Simulation summary

Compound & Space group & Case & Method & Remark & Result \\
\hline
strontium hafnate (SrHfO₃) & C2/m & - & HSE06+BSE & - & n(589 nm) with excitonic effects 2.025 \\
Ta₃W₂Mo intermetallic & P2/m & - & N12 & - & density of states N(E) averaged over approximately EF ± 0.2 eV 0.723 states/eV per atom \\
TiRu₃C₂N₂ & I4/mmm & - & rev-vdW-DF2 & - & density of states N(E) averaged over approximately EF ± 0.2 eV 0.983 states/eV per atom \\
strontium gallium hydride (SrGaH₅) & F4̄3m & - & DFT-HSE06 & - & computed band gap 3.82 eV \\
NaLiNb2S4 & P-3m1 & - & DFT-PBEsol & without LO-TO splitting & maximum zone-center phonon frequency (no LO-TO splitting) 435 cm-1 \\
cesium scandium cadmium iodide (CsScCdI₆) & P312 & - & PET-MAD-S 1.6 (machine-learned potential) & - & lowest zone-center optical phonon frequency (negative if imaginary) 26.81 cm-1 \\
Ta2W5 & I4/mmm & - & r²SCAN-L & - & density of states N(E) averaged over approximately EF ± 0.2 eV 0.405 states/eV per atom \\
TiSiTa₂C₄ & P2/m & - & PET-MAD-S 1.6 (machine-learned potential) & - & lowest zone-center optical phonon frequency (negative if imaginary) 79.56 cm-1 \\
CsRbH₂Cl₄ & I422 & - & DFT-HSE06 & - & formation energy from the elements -1.33 eV/atom \\
HfSn₂S₄Se₂ & Cm & biaxially strained by +2.4% in the (001) plane & HSE06+D3(BJ) & - & volume 23.4 Å³ per atom \\
Hg2WO4 & C2/c & - & DFT-HSE06 & - & ω_max(Γ) of the simulation cell 940.0 cm-1 \\
VGaRu₂ intermetallic & P4/mmm & - & DFT (LDA) & - & volume 12.9 Å³ per atom \\
Zn3PI3 & Pm & - & DFT-r2SCAN & - & conduction-band effective mass 0.20 m₀ \\
beryllium cadmium zinc telluride (Be₂CdZn₂Te₅) & R3m & - & optB88-vdW & - & hole effective mass (harmonic mean over directions) 0.328 m₀ \\
RbMg₄P₂As & P4/mmm & +1.2% uniaxial deformation along [100] & DFT (LDA) & - & lowest zone-center optical phonon frequency (negative if imaginary) 35.34 cm-1 \\
lithium iron bromide (LiFeBr₄) & I4̄ & - & HISS & - & bulk modulus 4 GPa \\